The band of the Si-O stretch of O bonded to Mo and Si (mixed with the Mo-O stretch of O bonded to Mo and Si; one mode per cell) at the reacting site before the step O-MoCl3(OH)* + H2O → O-MoCl2(OH)2* + HCl (earlier: MoCl5 binds at O-H and loses Cl as HCl, then H2O replaces the grafted group's Cl with OH, releasing HCl) on α-cristobalite SiO2(101) with 4.9 single silanols per nm² (1.6 nm² cell) was studied in r²SCAN+rVV10 (remark: not checked against measurements), where its per-cell infrared absorption intensity for light polarized normal to the surface equals 370 km/mol.
Within HSE06 on r²SCAN geometries, an In atom (neighbours O at 2.04, 2.05, 2.06 and 2.07 Å; nearest metal Zn at 3.10 Å; 4.34 Å from the defect) at an O vacancy with one H 2.7 Å away (charge 0; as H on metal; the missing O was bonded to 1 In and 3 Zn; the metals nearest to the vacant site are Zn at 1.9 Å, Zn at 2.0 Å, In at 2.2 Å, Zn at 2.2 Å and Zn at 3.1 Å) in a-In–Ga–Zn–O with cation ratio In:Ga:Zn = 5:1:6 (remark: a learned potential made the glass; it may ionize in a larger cell; this form is never the stable one in HSE06) is found to have an atomic s spin population ρs in the PAW sphere of 0.009 electrons, a p spin population ρp inside the atom's PAW sphere of 0.003 electrons and a d contribution to the atomic spin moment inside the PAW sphere of 0.000 electrons.
Within LAK on r²SCAN geometries, an H that isn't a hydroxyl's at an O vacancy holding one H (charge 0; with one electron trapped on metals) in a-In–Ga–Zn–O with cation ratio In:Ga:Zn = 1:2:1 (remark: not checked against measurements; a learned potential made the glass; such forms are almost never the stable ones; some sites may ionize in a larger cell; some sites have a separate and much higher structure than the next lower charge's) is found to have an average isotropic ¹H hyperfine coupling constant over 21 sites of 43 MHz, a lowest of 21 site values of the isotropic ¹H hyperfine parameter of -5.0 MHz, an isotropic ¹H HFCC (max. of 21 sites) of 132 MHz, a standard deviation (1σ) of the ¹H isotropic hyperfine coupling constant over 21 sites of 42 MHz and a ¹H Fermi-contact hyperfine coupling, mean of the 5 sites with 1 bonded Ga of 23 MHz.
An ordered monolayer of the silanetriol C10H7F17O3Si (O-H* + R-Si(OH)3 → O-Si(OH)2R* + H2O, R = 1H,1H,2H,2H-perfluorodecyl) on monoclinic HfO2(001) hydroxylated to 7.6 bridging OH nm⁻² (2.53 molecules per nm², 2 per cell) was studied in r²SCAN+rVV10 on rev-vdW-DF2 geometries (remark: not checked against measurements; the silanes aren't cross-linked), where its ΔE_rxn per molecule (vs uncoated surface + gas, negative if favourable) equals -1.86 eV.
Cu replacing La in hexagonal lanthanum oxide was studied in HSE (remark: this method missed its lab check on levels), where its zero-phonon line for electron capture in charge state -1 equals 2.76 eV, its lattice relaxation energy for electron capture by the -1 charge state equals 2.14 eV, its mean energy of the phonons coupled to electron capture by a center of charge -1 equals 42 meV, its lower bound on the Huang–Rhys factor S for electron capture in charge state -1 equals 50.6 and its configuration-coordinate crossing-point barrier for electron capture by the -1 charge state equals 0.04 eV.
Within r²SCAN+rVV10, one He atom in Y2Si2O7 with an amorphous structure (at one cell's bottleneck, in a ring of 3 Y and 3 O atoms, centred 1.88 Å from the nearest atom of the undisturbed glass, closest contact He to O 2.09 Å, at the transition state) (remark: a learned potential made the glass; bonds of the glass change) is found to have a net charge on the He atom by Bader partitioning of -0.04 e, a maximum atomic displacement of the glass of 0.95 Å and a glass deformation energy E_def of 0.32 eV.
Within HSE, Al on Ta's site in a stack of amorphous SiO2 between TaN(001) electrodes with 4.0 more O per nm² (2.1 Å from the electrode's outer plane at interface 1, at a site bonded to 5 N + 1 O, 8.0×10¹³ per cm²) (remark: one site in one model; the defect moves or rebonds away from this site; includes another atom's leaving its site; another form of the defect shifts it differently; only its sign was checked against measurements) is found to have a change in electron barrier height, ΔΦB,n (positive = higher EWF) of -1.31 eV.
Within r²SCAN, N on O's site next to Ti on Hf's site in HfZrO4 (Pc) (polar orthorhombic phase, Hf and Zr in alternate (001) planes, charge +1, on the O site with 2 Hf at 2.04 to 2.14 Å and 1 Zr at 2.17 Å, atom: N with 1 O at 1.51 Å, 1 Ti at 2.09 Å, 1 Hf at 2.18 Å and 1 Zr at 2.32 Å, part of the defect) is found to have a ground-state Bader charge of N of -0.91 e.